First-principles data

With r2SCAN on r2SCAN+rVV10 geometries, we obtain for a surface Hf atom (bonded to 6 O, and to O of the adsorbate; 2.0 Å below the adsorbate-free surface's top heavy atom) beside intact adsorbed H2O on hydroxylated (-111) facet of m-HfO₂ bearing 2.3 terminal and 2.3 bridging OH groups plus 2.3 adsorbed H₂O per nm² (adsorbate coverage of 0.76 per nm²) a Bader charge on Hf in the ground state of 2.68 e and a net Bader charge of the core-ionized hafnium atom, core-hole charge included of 2.83 e.
With r2SCAN meta-GGA, we obtain for hafnium at the silicon position in cubic CoSi₂ (Fm-3m) a Hf Bader charge of 1.57 e, a magnetic moment on the Hf atom of 0 μ_B, a relaxation volume of 11.5 Å^3, a shortest Hf-Co interatomic distance of 2.41 angstrom and a shortest Hf-Si interatomic distance of 2.74 angstrom.